## Zr2Fe3Ge (space group P63/mmc, no. 194), under uniaxial strain of +3% in the [0001] direction, other dimensions fixed
SevenNet-0 (machine-learned potential) results
energy relative to the unstrained cell: 8.921 meV/atom
uniaxial stress, positive in tension: 6.196 GPa

## Ge2Si (space group I-4m2, no. 119), biaxially strained by -1% in the (110) plane
GFN1-xTB (tight binding) results
energy relative to the unstrained cell: 1.680 meV/atom
mean in-plane stress, positive in tension: -1.154 GPa

## Ti4AlC2Sn (space group P-6m2, no. 187), [11-20]–[0001] shear strain: +6.75%
PET-OMat-S (machine-learned potential) results
energy relative to the unstrained cell: 20.09 meV/atom
shear stress: 6.354 GPa

## Ti2Ni2AlSb (space group R3m, no. 160), biaxially strained by +1.6% in the (0001) plane
GGA-PBEsol results
energy relative to the unstrained cell: 6.313 meV/atom
mean in-plane stress, positive in tension: 4.117 GPa

## calcite-type ScBO3, biaxially strained by +2.4% in the (0001) plane
MACE-MPA-0 (machine-learned potential) results
energy relative to the unstrained cell: 12.68 meV/atom
mean in-plane stress, positive in tension: 7.958 GPa

## Ag2Ga2SeS3 (space group P1), +1.2% biaxial strain in the (001) plane
GGA-PBEsol results
energy relative to the unstrained cell: 1.570 meV/atom
mean in-plane stress, positive in tension: 1.050 GPa

## CsAlSiO4 (space group Pna21), +3.6% shear strain between [010] and [001]
GGA-PBEsol results
energy relative to the unstrained cell: 2.944 meV/atom
shear stress: 1.607 GPa

## ordered Sn0.5Ge0.1Si0.4 (space group Imm2, no. 44), -3% biaxial strain in (001), no Poisson relaxation
PET-OMat-S (machine-learned potential) results
energy relative to the unstrained cell: 20.14 meV/atom
mean in-plane stress, positive in tension: -4.074 GPa